Simulation summary

Compound; Symmetry; Method; Result
ThMnCsS3; No. 63; HSE06; calculated band gap 0.00 eV
IrNi8Fe2; No. 12; r2SCAN; "elastic constant (C11) 368 GPa; elastic constant (C12) 183 GPa; elastic constant (C13) 112 GPa; elastic constant (C22) 294 GPa; elastic constant (C23) 183 GPa; elastic constant (C33) 367 GPa"
CrWNb2; No. 123; r2SCAN; "colour CIELAB (L*) 80; colour CIELAB (a*) 0.00; colour CIELAB (b*) -1; colour CIELAB (C*) 1"
TiRhIr6; Fm-3m; r2SCAN; "permittivity at 633 nm (ε1) -12; permittivity at 633 nm (ε2) 45"